DFT results

[rev-vdW-DF2] acetylacetone (enol) adsorbed on Ir(111), with a quarter layer of O in fcc hollows (2×2), adsorbed as the whole molecule, 0.98 per square nanometre (remark: a bond of the surface opens): shortest bond from adsorbate C to surface O = 1.36 Å
[vdW-DF2] 1,3-dimethylimidazol-2-ylidene adsorbed on TiN(111), with a full layer of O in the places of the next N, and H on one O in three, coverage 1.08 per nm², intact (remark: the search probably missed a loosely bound state; an idealized termination; at best metastable, as a reacted form is lower in r2SCAN+rVV10; a bond of the surface opens): shortest bond from adsorbate C to surface O = 1.27 Å